Calculated properties

CrB-type strontium monogermanide (Cmcm) by r2SCAN meta-GGA => mean Bader charge (Sr) 1.31 e, mean Bader charge (Ge) -1.31 e
La₃Ti₃O₈Se₂ (P2₁/m) by r²SCAN+U => energy above hull 0.0 meV/atom, density 5.50 g/cm³
Na₅USe₅ (C2/m) by r²SCAN+rVV10 => computed band gap 1.29 eV
LaHgO2Br (P21/m) by r2SCAN meta-GGA => electrons per atom (filled shells, O 2p) 4.9, band centre from the valence band top (filled shells, O 2p) -1.79 eV, electrons per atom (filled shells, Br 4p) 5.5, band centre from the valence band top (filled shells, Br 4p) -1.29 eV